Simulation summary

Formula, Symmetry, Case, Functional, E_surf [J m⁻²]
InCl, Pm-3m, (100) surface, r2SCAN+rVV10, 0.2
Mg3Ni5Pt, R-3m, (11-26) surface, DFT (r2SCAN), 1.8